1. amorphous InGaZnO₄ (a-InGaZnO₄), O atom (bonded to 1 In, 1 Ga and 1 Zn; 2.55 Å from the defect) at interstitial H (charge -1; as H on metal; nearest metals Zn at 1.6 Å, Ga at 1.9 Å, Zn at 2.7 Å, Zn at 3.0 Å and Zn at 3.6 Å): LAK on r2SCAN geometries (remark: such values missed their lab check; a learned potential made the glass; usually not the lowest form at this charge) quadrupole coupling C_Q of ¹⁷O 4.12 MHz
2. amorphous In-Ga-Zn oxide (In:Ga:Zn = 5:1:6), O atom (bonded to 2 In and 1 Ga at 1.86 to 2.22 Å), defect-free, quenched sample 1: HSE06 on r2SCAN geometries (remark: such values missed their lab check; a learned potential made the glass) quadrupole coupling C_Q of ¹⁷O 3.92 MHz